DFT results

In-Ga-O in the amorphous phase (In:Ga at. ratio 1:1), O atom (neighbours Ga at 2.06 Å (which has 4 O), In at 2.12 Å (6 O), In at 2.27 Å (5 O), In at 2.29 Å (7 O); 3.04 Å from the defect) at an O vacancy (charge +1; the missing O was bonded to 1 In and 2 Ga; nearest metals Ga at 1.7 Å, Ga at 1.8 Å, In at 2.5 Å, In at 3.5 Å and In at 3.8 Å) | DFT (r2SCAN) (remark: a learned potential made the glass; this form is never the stable one in HSE06) | s-projected atomic spin population (PAW sphere): 0.005 electrons | l = 1 projected spin population in the atom's PAW augmentation sphere: 0.051 electrons
amorphous indium gallium zinc oxide with an atomic ratio of In:Ga:Zn = 1:4:1, Ga atom (neighbours O at 1.81, 1.85, 1.86 and 1.92 Å; nearest metal Ga at 2.90 Å; 4.75 Å from the defect) at an O vacancy (charge +1; the missing O was bonded to 1 In, 2 Ga and 1 Zn; nearest metals In at 2.1 Å, Ga at 2.4 Å, Zn at 2.6 Å, Ga at 2.8 Å and Zn at 3.2 Å) | LAK on r2SCAN geometries (remark: a learned potential made the glass; this form is never the stable one in HSE06) | s-projected atomic spin population (PAW sphere): 0.005 electrons | l = 1 projected spin population in the atom's PAW augmentation sphere: 0.004 electrons | n_d↑ − n_d↓ in the atom's PAW sphere: 0.000 electrons
a-InGaZnO4 (cooling rate 3 K/ps), In atom (neighbours O at 2.10, 2.12, 2.17, 2.21 and 2.41 Å; nearest metal In at 3.18 Å; 2.02 Å from the defect) at an O vacancy (charge +1; the missing O was bonded to 2 In and 1 Zn; nearest metals Zn at 1.9 Å, In at 2.0 Å, In at 2.0 Å, Ga at 3.3 Å and Zn at 3.6 Å) | DFT (r2SCAN) (remark: a learned potential made the glass; this form is never the stable one in HSE06) | s-projected atomic spin population (PAW sphere): 0.043 electrons | l = 1 projected spin population in the atom's PAW augmentation sphere: 0.027 electrons | n_d↑ − n_d↓ in the atom's PAW sphere: 0.007 electrons
amorphous In-Ga-Zn oxide (In:Ga:Zn = 5:1:3), O atom (neighbours Zn at 1.89 Å (which has 4 O), In at 2.05 Å (5 O), In at 2.13 Å (5 O); 2.7 Å from the defect) at an O vacancy (charge +1; the missing O was bonded to 3 In and 1 Zn; nearest metals Zn at 1.8 Å, In at 2.2 Å, In at 2.3 Å, In at 2.5 Å and In at 3.6 Å) | HSE06 on r2SCAN geometries (remark: a learned potential made the glass; it may ionize in a larger cell; this form is never the stable one in HSE06) | s-projected atomic spin population (PAW sphere): 0.004 electrons | l = 1 projected spin population in the atom's PAW augmentation sphere: 0.022 electrons
amorphous Ga-Zn oxide (Ga:Zn = 1:2), O atom (neighbours Ga at 1.81 Å (which has 3 O), Zn at 1.99 Å (5 O), Zn at 2.03 Å (3 O), Zn at 2.11 Å (4 O); 2.68 Å from the defect) at an O vacancy holding one H (charge 0; as H on metal; the missing O was bonded to 2 Ga and 1 Zn; nearest metals Zn at 1.6 Å, Ga at 1.8 Å, Zn at 3.0 Å, Ga at 3.0 Å and Zn at 3.4 Å) | DFT (r2SCAN) (remark: a learned potential made the glass; this form is never the stable one in HSE06) | s-projected atomic spin population (PAW sphere): 0.004 electrons | l = 1 projected spin population in the atom's PAW augmentation sphere: 0.074 electrons
Ga2O3 (amorphous), Ga atom (neighbours O at 1.84, 1.87, 1.91 and 1.93 Å; nearest metal Ga at 2.94 Å; 1.76 Å from the defect) at an O vacancy (charge +1; the missing O was bonded to 3 Ga; nearest metals Ga at 1.7 Å, Ga at 1.8 Å, Ga at 2.1 Å, Ga at 3.1 Å and Ga at 3.1 Å) | HSE06 on r2SCAN geometries (remark: a learned potential made the glass; this form is never the stable one in HSE06) | s-projected atomic spin population (PAW sphere): 0.014 electrons | l = 1 projected spin population in the atom's PAW augmentation sphere: 0.014 electrons | n_d↑ − n_d↓ in the atom's PAW sphere: 0.008 electrons
amorphous indium gallium zinc oxide with an atomic ratio of In:Ga:Zn = 1:1:4, H atom (neighbours Zn at 1.83 Å (which has 4 O), Zn at 2.09 Å (4 O); nearest O at 2.21 and 2.30 Å) with the most spin in its sphere at interstitial H (charge 0; as H on metal; nearest metals Zn at 1.8 Å, Zn at 2.1 Å, Ga at 2.4 Å, Zn at 2.4 Å and Zn at 2.9 Å) | HSE06 on r2SCAN geometries (remark: a learned potential made the glass; this form is never the stable one in HSE06) | s-projected atomic spin population (PAW sphere): 0.276 electrons
amorphous indium gallium zinc oxide with an atomic ratio of In:Ga:Zn = 4:2:3, O atom (neighbours Ga at 1.85 Å (which has 4 O), Zn at 1.99 Å (4 O), In at 2.20 Å (5 O), In at 2.54 Å (4 O); 3.18 Å from the defect) at an O vacancy (charge +1; the missing O was bonded to 2 In and 2 Zn; nearest metals In at 1.9 Å, Zn at 2.2 Å, In at 2.3 Å, Zn at 2.6 Å and In at 3.4 Å) | HSE06 on r2SCAN geometries (remark: a learned potential made the glass; this form is never the stable one in HSE06) | s-projected atomic spin population (PAW sphere): 0.011 electrons | l = 1 projected spin population in the atom's PAW augmentation sphere: 0.074 electrons
Ga-Zn-O in the amorphous phase (Ga:Zn at. ratio 2:1), Ga atom (neighbours O at 1.83, 1.85, 1.85 and 1.89 Å; nearest metal Ga at 3.13 Å; 4.19 Å from the defect) at an O vacancy (charge +1; the missing O was bonded to 3 Ga; nearest metals Ga at 1.8 Å, Ga at 1.8 Å, Ga at 2.6 Å, Ga at 3.5 Å and Ga at 3.5 Å) | LAK on r2SCAN geometries (remark: a learned potential made the glass; this form is never the stable one in HSE06) | s-projected atomic spin population (PAW sphere): 0.001 electrons | l = 1 projected spin population in the atom's PAW augmentation sphere: 0.001 electrons | n_d↑ − n_d↓ in the atom's PAW sphere: 0.001 electrons
amorphous Ga-Zn oxide (Ga:Zn = 5:1), H atom (neighbours Ga at 1.66 Å (which has 3 O), Ga at 1.78 Å (4 O); nearest O at 2.56 and 2.57 Å) at an O vacancy holding one H (charge 0; as H on metal; the missing O was bonded to 3 Ga; nearest metals Ga at 1.7 Å, Ga at 1.8 Å, Ga at 2.4 Å, Ga at 3.4 Å and Ga at 3.7 Å) | DFT (r2SCAN) (remark: a learned potential made the glass; this form is never the stable one in HSE06) | s-projected atomic spin population (PAW sphere): 0.001 electrons
In-Ga-O in the amorphous phase (In:Ga at. ratio 3:1), In atom (neighbours O at 2.08, 2.12, 2.23, 2.26, 2.27 and 2.31 Å; nearest metal In at 3.21 Å; 5.44 Å from the defect) at an O vacancy (charge +1; the missing O was bonded to 3 In and 1 Ga; nearest metals In at 2.1 Å, In at 2.1 Å, Ga at 2.4 Å, In at 2.6 Å and In at 3.6 Å) | DFT (r2SCAN) (remark: a learned potential made the glass; it may ionize in a larger cell; this form is never the stable one in HSE06) | s-projected atomic spin population (PAW sphere): 0.003 electrons | l = 1 projected spin population in the atom's PAW augmentation sphere: 0.001 electrons | n_d↑ − n_d↓ in the atom's PAW sphere: 0.000 electrons
amorphous Ga-Zn oxide (Ga:Zn = 1:5), O atom (neighbours Ga at 1.84 Å (which has 3 O), Ga at 1.85 Å (4 O), Zn at 1.99 Å (4 O), Zn at 2.47 Å (5 O); 2.96 Å from the defect) at an O vacancy (charge +1; the missing O was bonded to 2 Ga and 1 Zn; nearest metals Ga at 1.6 Å, Ga at 1.9 Å, Zn at 2.2 Å, Zn at 3.0 Å and Zn at 3.4 Å) | DFT (r2SCAN) (remark: a learned potential made the glass; the structure isn't a minimum in HSE06; this form is never the stable one in HSE06) | s-projected atomic spin population (PAW sphere): 0.003 electrons | l = 1 projected spin population in the atom's PAW augmentation sphere: 0.050 electrons